First-principles data

Within PBE0-D3(BJ), the gas-phase reaction HfCl3(Me-amd) → HfCl3 + Me-amd (Me-amd: N,N'-dimethylacetamidinato) is found to have a shortest Hf-N distance to the leaving group in the reactant geometry of 2.149 Å, a maximum Hf–N bond distance to the dissociating ligand in the undissociated reactant of 2.191 Å, a total Wiberg-Mayer bond order to the dissociating ligand of 1.15, a QTAIM charge of the leaving ligand in the reactant of -0.54 e and an electronic dissociation energy to frozen fragments of 566 kJ mol⁻¹.